Crystal & Case & Method & Remark & Result \\
\hline
a free-standing (110) film of 8 cation layers cut from monoclinic (P21/c) HfO2 & with 2 H2O taken up on each face per 38 Å² cell & one-shot HSE06 on r²SCAN+rVV10 orbitals and geometries & this method missed its lab check; sensitive to the arrangement of H; the k-mesh can miss a band edge & ionisation potential from the bulk valence band maximum averaged over the two faces 6.47 eV \\
isolated slab with 8 metal-atom layers built from bulk P21/c ZrO₂ in the (-101) orientation & bare & one-shot HSE06 on r²SCAN+rVV10 orbitals and geometries & this method missed its lab check; the k-mesh can miss a band edge & ionisation potential from the bulk valence band maximum averaged over the two faces 7.41 eV \\
freestanding (112)-oriented tetragonal Hf₀.₅Zr₀.₅O₂ (P42/nmc) thin film with a thickness of 8 cation layers & indexed on a 3.6 × 3.6 × 5.2 Å cell, Hf and Zr in alternate planes, with 3 HCl taken up on each face per 37 Å² cell & r²SCAN+rVV10 & the same calculation in HSE06 missed its lab check; it may have no barrier to the lower form; sensitive to the arrangement of H; only metastable; the k-mesh can miss a band edge & ionisation potential from the bulk valence band maximum averaged over the two faces 9.14 eV \\
a free-standing (100) film of 10 cation layers cut from rutile (P42/mnm) GeO2 & bare & r²SCAN+rVV10 & not checked against measurements; the k-mesh can miss a band edge & mean IE of the two faces 8.69 eV; electron affinity E_vac − E_C (avg. of both sides) 6.08 eV; calculated band gap E_g (counting any surface states) 2.61 eV \\
substrate-free brookite-type TiO₂ film ((010) orientation, 8 cation layers) & indexed on a 9.2 × 5.4 × 5.1 Å cell, bare & one-shot HSE06 on r²SCAN+rVV10 orbitals and geometries & this method missed its lab check; the k-mesh can miss a band edge & ionisation potential from the bulk valence band maximum averaged over the two faces 8.14 eV \\